At the hybrid DFT (HSE06) level, Ge₂TaTiV₂ (space group P4mm) (remark: doubtful: it includes the strain energy of another functional's geometry) shows a formation energy of -0.62 eV per atom. At the r2SCAN+D3(BJ)-ATM+SOC level, BiS₂Sc₃Te₄ (space group R3m) (remark: doubtful: it includes the strain energy of another functional's geometry) shows a formation energy of -1.23 eV per atom. At the DFT (r2SCAN) level, Mo₃NbTa (space group R3m) shows a formation energy of -0.15 eV per atom. According to r2SCAN+rVV10, defect chalcopyrite cadmium thiogallate (space group I-4) (remark: doubtful: it includes the strain energy of another functional's geometry) has a formation energy of -0.91 eV per atom.